Calculated properties

- cubic UMnBa2O6 (Fm-3m): r²SCAN density 7.29 g/cm³, cohesive energy 6.10 eV/atom
- orthorhombic AuClF (Ibam): r2SCAN+rVV10 net moment 0.00 μB/atom
- Mn3F8 (C2/m): r2SCAN+U density 3.56 g/cm³, energy above competing phases 17 meV/atom
- orthorhombic ordered Ba0.5Sr0.5HfTe3 (Pmn2_1): r2SCAN+rVV10 energy of formation -1.39 eV/atom
- Zn2ICl (P3m1): HSE theoretical band gap 3.08 eV
- orthorhombic TiLiCl3 (C222): r2SCAN+U+rVV10 net moment 0.00 μB/atom
- hexagonal GaPtZr (P-62c): GGA-PBE density 11.06 g/cm³, energy above competing phases -105 meV/atom, cohesive energy 5.77 eV/atom, states at Fermi level 0.41 per eV per atom
- Pt2SeBr2 (C2/c): r²SCAN electronic permittivity by r2SCAN 8.72
- tetragonal ordered SmMg1.5Cd0.5 (P4/mmm): the free ion's multiplets free f ion's effective moment at 300 K 1.6 μB
- LaFe2Co2 (I4/mmm): GGA-PBE density 7.60 g/cm³, energy above competing phases 99 meV/atom, cohesive energy 4.80 eV/atom, states at Fermi level 0.71 per eV per atom
- hexagonal W2BaO7 (P-6m2): HSE theoretical band gap 6.03 eV
- triclinic Fe6Mn2O11 (P1): r2SCAN+rVV10 energy of formation -1.72 eV/atom